Calculated properties

According to DFT-r2SCAN, Y3Co2Al5 (space group P4/mbm) has a mean Bader basin volume (Y) of 16.2 Å³, a mean Bader basin volume (Co) of 24.3 Å³ and a mean Bader basin volume (Al) of 17.7 Å³. At the DFT-r2SCAN level, Pd5Au (space group C2/m) shows a mean Bader basin volume (Pd) of 15.0 Å³ and a mean Bader basin volume (Au) of 17.0 Å³. According to DFT-r2SCAN, Ti3CuIn (space group C2/m) has a mean Bader basin volume (Ti) of 14.2 Å³, a mean Bader basin volume (Cu) of 18.2 Å³ and a mean Bader basin volume (In) of 23.9 Å³. According to DFT-r2SCAN, BaCuGe (space group P213) has a mean Bader basin volume (Ba) of 28.2 Å³, a mean Bader basin volume (Cu) of 19.9 Å³ and a mean Bader basin volume (Ge) of 27.4 Å³. At the DFT-r2SCAN level, V3MoMn4 (space group Pmmm) shows a mean Bader basin volume (V) of 11.8 Å³, a mean Bader basin volume (Mo) of 16.8 Å³ and a mean Bader basin volume (Mn) of 14.3 Å³. At the r2SCAN+rVV10 level, Cu2HgSnTe2Se2 (space group Fmm2) shows a mean Bader basin volume (Cu) of 16.3 Å³, a mean Bader basin volume (Hg) of 27.7 Å³, a mean Bader basin volume (Sn) of 24.3 Å³, a mean Bader basin volume (Te) of 35.9 Å³ and a mean Bader basin volume (Se) of 29.7 Å³. According to DFT-r2SCAN, URh6Pb (space group P4/mmm) has a mean Bader basin volume (U) of 16.0 Å³, a mean Bader basin volume (Rh) of 15.7 Å³ and a mean Bader basin volume (Pb) of 17.1 Å³. At the DFT-r2SCAN level, Ti2PdSn (space group I4/mmm) shows a mean Bader basin volume (Ti) of 12.1 Å³, a mean Bader basin volume (Pd) of 22.1 Å³ and a mean Bader basin volume (Sn) of 22.7 Å³.